Formula & Space group & Case & Method & Remark & Work function [eV] \\
\hline
V$_2$Se$_3$(010) slab & Cm, No. 8 & d$_{slab}$ = 10.3 Å & GGA-PBEsol & - & 4.81 \\
PtCu$_2$Al(010) slab & C2/m, No. 12 & d$_{slab}$ = 4.2 Å & DFT-LDA & - & 4.29 \\
Zr$_2$TiAu(110) slab & P4/mmm, No. 123 & d$_{slab}$ = 8.8 Å & BEEF-vdW & - & 4.03 \\
Ti$_6$N$_5$(110) slab & C2/m, No. 12 & d$_{slab}$ = 8.5 Å & HSE & - & 3.16 \\
V$_5$Si(010) slab & Cmmm, No. 65 & d$_{slab}$ = 6.1 Å & HSE12s & - & 4.77 \\
BaSrPtGe & R3m & (11-20) surface, 8.8 Å film & r2SCAN+SOC & - & 2.64 \\
Ru$_3$Ni(11$\bar{2}$0) slab & P$\bar{6}$m2, No. 187 & d$_{slab}$ = 8.0 Å & r²SCAN & - & 4.43 \\
Pt2NiAg & R-3m & (11-20) surface, 8.2 Å film & r2SCAN+rVV10 & - & 4.67 \\
Ti$_2$InN MAX phase(10$\bar{1}$0) slab & - & d$_{slab}$ = 5.3 Å & r2SCAN+SOC & - & 4.04 \\
Ir$_5$Pt(110) slab & P4/mmm, No. 123 & d$_{slab}$ = 3.8 Å & r2SCAN+SOC & - & 5.74 \\
Ta$_2$W$_2$C$_3$Si(010) slab & C2/m, No. 12 & d$_{slab}$ = 6.1 Å & TM & - & 4.61 \\
MnPt$_2$Zn$_8$(010) slab & Immm, No. 71 & d$_{slab}$ = 10.5 Å & HISS & not the ground state & 4.39 \\
PdAgSn2 & - & (11-20) film, about 10 Å thick, with Sb for the outermost Sn & BEEF-vdW & - & 4.79 \\
CoAl$_3$(11$\bar{2}$0) slab & P$\bar{3}$m1, No. 164 & d$_{slab}$ = 8.4 Å & GGA-PBEsol & - & 4.06 \\
La$_2$Ni$_3$Si$_2$ & - & (001) slab, around 12 Å in thickness, indices relative to the ordered structure's axes, outermost Ni exchanged for Cu & r²SCAN & - & 3.66 \\
Sr3RhIn3Sn2 & P-62m & (10-10) surface, 20.0 Å film & HSE & - & 3.11 \\
La$_2$InGe(010) slab & Amm2, No. 38 & d$_{slab}$ = 13.9 Å & GGA-PBEsol & - & 3.12 \\
Co$_2$AlSi & - & (110) slab, ~8 Å thick, indexed on the ordered crystal's axes & GGA-PBEsol & - & 5.01 \\
CaNiGa$_4$(001) slab & Pmma, No. 51 & d$_{slab}$ = 6.8 Å & GGA-PBEsol & doubtful & 3.51 \\
Sc3Cu4Si2 & P-62m & (10-10) surface, 16.4 Å film & HSE & - & 3.48 \\
KOsOBr$_4$ & - & substitutional sodium impurity at the potassium site in a sheet, 1-in-4 replacement & HSE & doubtful: this k-mesh is coarse for a metal & 6.79 \\
Y3PdAg2 & P4/mmm & (110) surface, 7.5 Å film & GGA-PBEsol & - & 3.31 \\
In$_3$Te(11$\bar{2}$0) slab & R$\bar{3}$m, No. 166 & d$_{slab}$ = 4.1 Å & GGA-PBEsol & - & 4.12 \\
Ba$_3$In$_2$Ge$_2$(010) slab & Immm, No. 71 & d$_{slab}$ = 10.1 Å & r²SCAN & - & 2.75 \\
AuCu2NiSn2 & C2/m & (100) surface, 6.5 Å film & r²SCAN & - & 4.48 \\
Pt4Pd4Bi & I4/mmm & (100) surface, 8.5 Å film & r²SCAN & - & 4.76 \\
MgFe2 & P63/mmc & (10-10) surface, 4.1 Å film & HSE12 & - & 3.62 \\
VNi & - & (110) film, about 9 Å thick ({100} on the underlying cubic axes) & HSE & - & 4.26 \\
Sc$_5$S$_2$(001) slab & C2/c, No. 15 & d$_{slab}$ = 6.2 Å & r²SCAN & - & 3.32 \\
LaRh2P2 & P4/nmm & (100) surface, 8.3 Å film & r2SCAN+SOC & - & 3.90 \\
Ti$_2$GaSi$_3$(010) slab & Amm2, No. 38 & d$_{slab}$ = 3.6 Å & rMS-RPBEl & - & 4.50 \\
Ti$_3$MoAl$_2$(11$\bar{2}$0) slab & P$\bar{3}$m1, No. 164 & d$_{slab}$ = 8.9 Å & HSE & - & 4.73 \\